* A15 CoV3, +2% (110) biaxial strain: MEAM (force field) ΔE vs. the undeformed cell 8.723 meV/atom, mean in-plane stress (negative in compression) 5.368 GPa
* wurtzite-stannite Cu2CdGeS4 (space group Pmn21), +0.5% biaxial strain in the (010) plane: PET-MAD-S 1.6 (machine-learned potential) ΔE vs. the undeformed cell 0.369 meV/atom, mean in-plane stress (negative in compression) 0.582 GPa
* rhombohedral MoO6TaV2 (space group R3), -1.6% (0001) biaxial strain: PET-OMat-S (machine-learned potential) (remark: doubtful: it relaxed to a cell whose proportions differ from the given one's by over 8%) ΔE vs. the undeformed cell 4.710 meV/atom, mean in-plane stress (negative in compression) -3.911 GPa
* tetragonal ordered MnCo2Si0.5Ge0.5 (space group P4/mmm), +1% (001) biaxial strain: MACE-MPA-0 (machine-learned potential) ΔE vs. the undeformed cell 1.597 meV/atom, mean in-plane stress (negative in compression) 2.232 GPa
* orthorhombic Cu3Mo4 (space group Fmmm), +3.6% [001] uniaxial strain, lateral dimensions fixed: PET-OMAD-S (machine-learned potential) ΔE vs. the undeformed cell 15.43 meV/atom, applied uniaxial stress (σ > 0 for tension) 9.692 GPa
* Ti2CuAl2 (space group I4mm), -1% biaxial strain in the (001) plane: PET-MAD-S 1.6 (machine-learned potential) ΔE vs. the undeformed cell 1.301 meV/atom, mean in-plane stress (negative in compression) -1.464 GPa
* rhombohedral AsBGaP (space group R3m), +1.2% (0001) biaxial strain: optB88-vdW ΔE vs. the undeformed cell 3.260 meV/atom, mean in-plane stress (negative in compression) 2.380 GPa
* AuCu (space group Pm-3m), -1.2% biaxial strain in the (001) plane: SG4 (remark: doubtful: the k-mesh, or the interpolation on it, may be too coarse) ΔE vs. the undeformed cell -1.407 meV/atom
* monoclinic S2Se2Sn2Te2Ti (space group C2/m), -1% (100) biaxial strain: rev-vdW-DF2 ΔE vs. the undeformed cell 1.083 meV/atom, mean in-plane stress (negative in compression) -0.614 GPa
* Zn4InAlO7 (space group P63/mmc), -2.4% uniaxial strain along [1-100], other dimensions held: MACE-MPA-0 (machine-learned potential) ΔE vs. the undeformed cell 4.682 meV/atom, applied uniaxial stress (σ > 0 for tension) -5.267 GPa
* cubic TiS2 (space group Fd-3m), +2% biaxial strain in the (110) plane, other dimensions held: PET-OMAD-S+D3(BJ) (machine-learned potential) ΔE vs. the undeformed cell 5.617 meV/atom, mean in-plane stress (negative in compression) 2.513 GPa
* Li4CdN2 (space group C2/m), -2.4% biaxial strain in the (0001) plane: MACE-MPA-0 (machine-learned potential) ΔE vs. the undeformed cell 6.008 meV/atom, mean in-plane stress (negative in compression) -3.787 GPa
* trigonal ordered GaP0.5As0.25Sb0.25 (space group P3m1), +3% biaxial (0001) strain at constant perpendicular cell length: r2SCAN ΔE vs. the undeformed cell 20.80 meV/atom, mean in-plane stress (negative in compression) 4.665 GPa
* Sc2TeS (space group R3m), +2% biaxial strain in the (10-10) plane, other dimensions held: r2SCAN ΔE vs. the undeformed cell 10.48 meV/atom, mean in-plane stress (negative in compression) 3.886 GPa
* orthorhombic Bi2Se3 (space group Pnma), +2.25% shear strain between [010] and [001]: GFN1-xTB (tight binding) (remark: doubtful: it relaxed to a cell whose proportions differ from the given one's by over 8%) ΔE vs. the undeformed cell 1.758 meV/atom, shear stress τ 0.988 GPa
* L12 Cu3Pd, +0.75% [110] uniaxial strain: PET-OMat-S (machine-learned potential) ΔE vs. the undeformed cell 0.337 meV/atom, applied uniaxial stress (σ > 0 for tension) 1.117 GPa
* CsVN2 (space group Fd-3m), +1% uniaxial strain along [110]: r2SCAN ΔE vs. the undeformed cell 0.699 meV/atom, applied uniaxial stress (σ > 0 for tension) 1.348 GPa
* trigonal ordered Hg0.75Zn0.25S0.5Te0.5 (space group P3m1), +1.2% (0001) biaxial strain: r2SCAN ΔE vs. the undeformed cell 2.097 meV/atom, mean in-plane stress (negative in compression) 0.980 GPa
* orthorhombic CdCoFe14 (space group Cmmm), -1.2% (001) biaxial strain: PBEsol (remark: doubtful) ΔE vs. the undeformed cell 3.864 meV/atom
* FeGaO4 (space group I41md), -1.6% biaxial strain in the (001) plane: CHGNet 0.3.0 (machine-learned potential) ΔE vs. the undeformed cell 2.714 meV/atom, mean in-plane stress (negative in compression) -2.594 GPa
* monoclinic ordered KFeAl0.5Ga0.5H6 (space group C2), -1.5% (001) biaxial strain: PBEsol ΔE vs. the undeformed cell 1.514 meV/atom, mean in-plane stress (negative in compression) -1.308 GPa
* zinc-blende CdSe (space group F-43m), +0.75% [111] uniaxial strain: Stillinger-Weber (force field) ΔE vs. the undeformed cell 0.425 meV/atom, applied uniaxial stress (σ > 0 for tension) 0.657 GPa
* trigonal Al3As4In3P2 (space group P3m1), -0.75% (0001) biaxial strain: SevenNet-l3i5 (machine-learned potential) ΔE vs. the undeformed cell 1.074 meV/atom, mean in-plane stress (negative in compression) -0.905 GPa
* tetragonal ordered In0.8Ga0.2N (space group I-4), +2.4% (001) biaxial strain: PET-OMat-S+D3(BJ) (machine-learned potential) ΔE vs. the undeformed cell 8.203 meV/atom, mean in-plane stress (negative in compression) 3.531 GPa
* monoclinic ordered Cu2Zn0.5Hg0.5GeSSe3 (space group Cm), -1.5% (001) biaxial strain: SevenNet-l3i5+D3(BJ) (machine-learned potential) ΔE vs. the undeformed cell 2.897 meV/atom, mean in-plane stress (negative in compression) -1.456 GPa
* monoclinic F8MgO2V2 (space group C2/m), +2% biaxial (001) strain at constant perpendicular cell length: rev-vdW-DF2 ΔE vs. the undeformed cell 1.715 meV/atom, mean in-plane stress (negative in compression) 1.614 GPa
* delafossite AlCuO2 (space group R-3m), +2% [0001] uniaxial strain: PBEsol ΔE vs. the undeformed cell 6.134 meV/atom, applied uniaxial stress (σ > 0 for tension) 10.18 GPa
* trigonal Al3O2Sc9 (space group P-3m1), -3.6% [11-20] uniaxial strain, lateral dimensions fixed: r2SCAN ΔE vs. the undeformed cell 14.13 meV/atom, applied uniaxial stress (σ > 0 for tension) -7.071 GPa
* C40 Si2Ti (space group P6_222), +0.5% [1-100] uniaxial strain: PET-OMat-S (machine-learned potential) ΔE vs. the undeformed cell 0.259 meV/atom, applied uniaxial stress (σ > 0 for tension) 1.202 GPa
* HfFe2Pd9 (space group P4/mmm), +2% biaxial strain in the (110) plane, other dimensions held: PET-OMat-S (machine-learned potential) ΔE vs. the undeformed cell 13.72 meV/atom, mean in-plane stress (negative in compression) 6.844 GPa
* gamma-SeO2 (space group Pmc21), -3% biaxial strain in the (001) plane, other dimensions held: PET-OMat-S+D3(BJ) (machine-learned potential) ΔE vs. the undeformed cell 7.988 meV/atom, mean in-plane stress (negative in compression) -3.208 GPa
* cubic Mg2Si, +2.4% [111] uniaxial strain, lateral dimensions fixed: optB88-vdW ΔE vs. the undeformed cell 4.209 meV/atom, applied uniaxial stress (σ > 0 for tension) 2.579 GPa